DFT results

| compound | space group | case | functional | result |
|---|---|---|---|---|
| Cs2CuAuCl6 | I4/mmm | - | HSE06 hybrid DFT | calculated E_g (direct) 1.58 eV; calculated density 3.97 g/cc; ΔE vs. competing phases 20 meV per atom |
| MoAgO₂F₄ | P2/m | - | r²SCAN+U | atomic volume 17 Å3/atom |
| CrMnKSe₂ | I-4m2 | - | HSE06 hybrid DFT | atomic volume 25 Å3/atom |
| CaVF6 | Fm-3m | element: K | r²SCAN+U | mean potential for potassium intercalation 3.79 V |
| NpCaF₆ | P2₁/m | - | r2SCAN meta-GGA | net spin moment 0.0 μB/atom |
| PdK₂As₂ | Cmcm | - | HSE06 hybrid DFT | calculated VBM–CBM gap 1.5 eV |
| Tl₃SeF | Cmcm | - | r2SCAN meta-GGA | calculated density 8.63 g/cc; ΔE vs. competing phases 79 meV per atom; cohesive energy per atom 2.88 eV atom⁻¹ |
| MnLiAs | P4/nmm | transition: Néel | r²SCAN fit to orders, mean field | mean-field Néel temperature T_N from energy mapping 1625 K |
| TlH₂SI | Pmma | - | r²SCAN+rVV10 | atomic volume 29 Å3/atom |
| hydrogen (H) | P6₃/mmc | - | r²SCAN+rVV10 | formation energy 0.0 eV atom⁻¹ |
| Au₃CsSb₂ | R-3m | - | r2SCAN meta-GGA | net spin moment 0.0 μB/atom |
| LiMnFe4O8 | C2/m | - | PBE+U | maximum magnetic moment on an individual atom 3.85 μ_B; saturation magnetization 0.31 T; magnetic energy difference ΔE = E_other − E_FM (lowest-energy other order) -265 meV per magnetic atom |
| L21 SnHfNi₂ | - | - | r2SCAN meta-GGA | bulk modulus B_0 170 GPa |
| Rb2TlInH4 | Pmmn | - | HSE06 hybrid DFT | formation energy -0.1 eV atom⁻¹ |
| Pd₂CuF₆ | P2₁/c | - | r2SCAN meta-GGA | calculated density 5.52 g/cc; ΔE vs. competing phases 20 meV per atom; cohesive energy per atom 3.46 eV atom⁻¹ |
| WRb₄O₅ | I4 | - | r²SCANh | net spin moment 0.0 μB/atom |